Simulation summary

compound & space group & functional & ρ(300 K) [micro-ohm cm] \\
\hline
Ti$_6$Si$_2$B & No. 189 & DFT-r2SCAN & 27.9 \\
Ca$_2$PtIn$_8$ & No. 123 & DFT-r2SCAN & 21.3 \\
Ni$_3$RhSi$_4$ & No. 31 & DFT-r2SCAN & 28.1 \\
Li4MgGa & P6/mmm & DFT-r2SCAN & 16.7 \\
A15 Nb$_3$Ir & - & DFT-r2SCAN & 30.1 \\
Li$_4$Sm$_3$Ge$_4$ & No. 71 & DFT-r2SCAN & 39.9 \\
NiPdTe & No. 62 & DFT-r2SCAN & 27.9 \\
Sc$_5$Zr$_3$N$_8$ & No. 166 & DFT-r2SCAN & 11.8 \\
Zr5TaC6 & C2/m & DFT-PBEsol & 16.5 \\
ScMg$_2$Ni & No. 139 & DFT-r2SCAN & 18.1 \\
HfTi$_2$O & No. 65 & DFT-r2SCAN & 22.9 \\
BaZn & No. 62 & DFT-r2SCAN & 124.1 \\